Simulation summary

Task: estimate the DFT (PBEsol) result for CsAlSiO4 (P1) (remark: doubtful).
Answer: mh* (harmonic average over directions) 7.130 m_0

Task: estimate the DFT (PBE) result for ScBN2 (Cm) (+2% biaxial strain in the (001) plane) (remark: doubtful).
Answer: mh* (harmonic average over directions) 0.936 m_0